Computed values

SiO2, (001) film, about 9 Å thick; DFT (PBEsol); E_vac − E_CBM: 4.47 eV
HfSiO4 (Cmmm), (010) surface, 9.8 Å film; DFT (PBEsol); E_vac − E_CBM: 5.80 eV
hexagonal CsLiS(11-20) slab (P63/mmc), 8.5 Å thin film; DFT (PBEsol); E_vac − E_CBM: 1.56 eV
monoclinic SnPb2Mg3Se6(010) slab (C2/m), 18.5 Å thin film; revTPSS; E_vac − E_CBM: 3.50 eV
Rb4PdPtC4 (C2/m), (010) surface, 10.7 Å film; DFT (r2SCAN); E_vac − E_CBM: 0.95 eV
GaSb(110) slab, 6.6 Å thin film; DFT (LDA); E_vac − E_CBM: 4.79 eV; vs observed: electron affinity = 4.06 eV (single crystal, (110) face, photoelectric threshold minus gap)
monoclinic BaSeO3(100) slab (P21/m), 8.9 Å thin film; PBE0@PBE; E_vac − E_CBM: 0.48 eV
tetragonal Ga2SbBi(110) slab (I-42d), 8.9 Å thin film; hybrid DFT (HSE06); E_vac − E_CBM: 3.76 eV
BTaO4 (I41/amd), (110) surface, 8.8 Å film; DFT (PBE); E_vac − E_CBM: 4.71 eV
orthorhombic Ge2N2O(010) slab (Cmc21), 8.8 Å thin film; DFT (PBE); E_vac − E_CBM: 5.02 eV
WPBr, sheet; DFT (r2SCAN) (remark: doubtful); E_vac − E_CBM: 2.80 eV
BiIr2NbS8, ultrathin sheet; DFT (PBE) (remark: doubtful); E_vac − E_CBM: 5.73 eV
triclinic AlIn3Se4 (P1), ultrathin sheet, N = 4 layers; PBE0@PBE (remark: doubtful); E_vac − E_CBM: 3.45 eV
orthorhombic LaInO3(100) slab, 8.9 Å thin film; DFT (PBEsol); E_vac − E_CBM: 3.56 eV
MgSiO3 ilmenite(0001) slab, 9.1 Å thin film; PBE0@PBE; E_vac − E_CBM: 0.64 eV
monoclinic Mg2ZnO3(010) slab (C2/m), 9.1 Å thin film; DFT (PBE); E_vac − E_CBM: 3.67 eV